{"compound": "amorphous InGaZnO4 of low density (5.53 g/cm³)", "system": "Zn atom (bonded to 4 O; 3.42 Å from the defect) at an O vacancy with one H 2.6 Å away (charge -1; as H on metal; the missing O was bonded to 2 In and 1 Zn; the metals nearest to the vacant site are In at 1.5 Å, In at 1.9 Å, Zn at 3.3 Å, Zn at 3.4 Å and Zn at 3.5 Å)", "method": "LAK on r²SCAN geometries", "remark": "such values missed their lab check; a learned potential made the glass; the structure isn't a minimum in HSE06; metals trap two of the electrons, and in HSE06 such forms are almost never as stable as charge +1", "⁶⁷Zn quadrupolar coupling constant C_Q [MHz]": -14.3}